{"compound": "Ba3YFe2O9", "space_group": "P-3m1", "system": "neutral Ba vacancy (site 1 of 2), 30-atom cell", "method": "HSE06", "density of states within about 0.4 eV of the Fermi energy [states/eV per atom]": 0.122, "electron spin polarization in an energy window around E_F [%]": 31.80, "total magnetization of the cell [Bohr magnetons]": 13.97, "maximum site-projected spin moment [Bohr magnetons]": 3.306}
{"compound": "tetragonal CuTi2Sb3", "space_group": "#115", "system": "As_Sb center (5-fold site), site fraction 1/12", "method": "r²SCAN+SOC", "density of states within about 0.4 eV of the Fermi energy [states/eV per atom]": 0.652}
{"compound": "orthorhombic Sr2Ag3Zn", "space_group": "#69", "method": "HSE06", "density of states within about 0.4 eV of the Fermi energy [states/eV per atom]": 0.443}
{"compound": "monoclinic Y2CuSe", "space_group": "#11", "system": "neutral Y_i center, 32-atom host supercell", "method": "r²SCAN", "density of states within about 0.4 eV of the Fermi energy [states/eV per atom]": 0.580}
{"compound": "WP2", "space_group": "Cmc21", "method": "rSCAN", "density of states within about 0.4 eV of the Fermi energy [states/eV per atom]": 0.176}
{"compound": "tetragonal CoPt4", "space_group": "#139", "system": "neutral Vac_Co center, 25-atom host supercell", "method": "HSE06", "density of states within about 0.4 eV of the Fermi energy [states/eV per atom]": 0.636, "electron spin polarization in an energy window around E_F [%]": -19.31, "total magnetization of the cell [Bohr magnetons]": 14.49, "maximum site-projected spin moment [Bohr magnetons]": 2.400}
{"compound": "hexagonal TiMo7N8", "space_group": "#187", "method": "HSEsol", "density of states within about 0.4 eV of the Fermi energy [states/eV per atom]": 0.302}
{"compound": "trigonal Mg3Y3AgZn2", "space_group": "#157", "method": "HSE06", "density of states within about 0.4 eV of the Fermi energy [states/eV per atom]": 0.635}
{"compound": "Ag3Cd2BiO6", "space_group": "C2/m", "method": "v2-sregTM", "density of states within about 0.4 eV of the Fermi energy [states/eV per atom]": 0.213}
{"compound": "trigonal RuNiCu", "space_group": "#156", "system": "neutral Vac_Ni center, 27-atom host supercell", "method": "v2-sregTM", "density of states within about 0.4 eV of the Fermi energy [states/eV per atom]": 1.194}
{"compound": "tetragonal MnGaGe", "space_group": "#129", "system": "Zr_Mn center, dopant: Zr, 25%", "method": "PBEsol", "density of states within about 0.4 eV of the Fermi energy [states/eV per atom]": 0.472, "electron spin polarization in an energy window around E_F [%]": 21.74, "total magnetization of the cell [Bohr magnetons]": 6.617, "maximum site-projected spin moment [Bohr magnetons]": 2.404}
{"compound": "tetragonal RuIrO4", "space_group": "#109", "method": "PBEsol", "density of states within about 0.4 eV of the Fermi energy [states/eV per atom]": 0.484}